Within r2SCAN+rVV10, cubic ordered In1.5Al0.5O3 (Ia-3) is found to have a ρ_calc of 6.56 g cm⁻³, an energy above the lowest-energy combination of other phases of 68 meV atom⁻¹ and an atomisation energy per atom of 5.08 eV atom⁻¹. Within r2SCAN+rVV10, monoclinic SnTb3Te2 (C2/c) is found to have a ρ_calc of 8.00 g cm⁻³, an energy above the lowest-energy combination of other phases of -16 meV atom⁻¹ and a DOS(EF) of 0.31 per eV per atom. Within r2SCAN+rVV10, monoclinic Zn(C2H7ON4)(PO4) (P21/c) is found to have a ρ_calc of 2.51 g cm⁻³, an energy above the lowest-energy combination of other phases of 14 meV atom⁻¹ and an atomisation energy per atom of 4.52 eV atom⁻¹. Within r2SCAN+rVV10, orthorhombic As2BaZn2 is found to have a ρ_calc of 6.09 g cm⁻³, an energy above the lowest-energy combination of other phases of -121 meV atom⁻¹ and an atomisation energy per atom of 3.18 eV atom⁻¹. Within r2SCAN+rVV10, Mg3Pd2Ga9 (Immm) is found to have a ρ_calc of 6.43 g cm⁻³, an atomisation energy per atom of 3.26 eV atom⁻¹ and a DOS(EF) of 0.224 per eV per atom. Within r2SCAN+rVV10, tetragonal B2Ca2FeRu (P-4m2) is found to have a ρ_calc of 3.81 g cm⁻³, an energy above the lowest-energy combination of other phases of 55 meV atom⁻¹, an atomisation energy per atom of 5.01 eV atom⁻¹ and a DOS(EF) of 0.33 per eV per atom. Within r2SCAN, MnGa4 (Im-3m) is found to have a ρ_calc of 6.42 g cm⁻³, an energy above the lowest-energy combination of other phases of -36 meV atom⁻¹, an atomisation energy per atom of 3.06 eV atom⁻¹ and a DOS(EF) of 0.22 per eV per atom. Within r2SCAN, triclinic Bi8CuO28Si7 (P1) is found to have a ρ_calc of 6.59 g cm⁻³ and an atomisation energy per atom of 5.09 eV atom⁻¹. Within r2SCAN, trigonal As2CaO6 (P-31m) is found to have a ρ_calc of 4.59 g cm⁻³ and an atomisation energy per atom of 4.70 eV atom⁻¹. Within r2SCAN+rVV10, monoclinic Cr5Se8 (C2/m) is found to have a ρ_calc of 5.08 g cm⁻³, an energy above the lowest-energy combination of other phases of 28 meV atom⁻¹, an atomisation energy per atom of 3.88 eV atom⁻¹ and a DOS(EF) of 0.19 per eV per atom. Within r2SCAN, rhombohedral Nd6O12Os (R-3) is found to have a ρ_calc of 7.19 g cm⁻³ and an energy above the lowest-energy combination of other phases of -6 meV atom⁻¹. Within r2SCAN+rVV10, monoclinic Ag2Ga2Se3Te (C2) is found to have a ρ_calc of 5.79 g cm⁻³, an energy above the lowest-energy combination of other phases of 12 meV atom⁻¹ and an atomisation energy per atom of 3.33 eV atom⁻¹.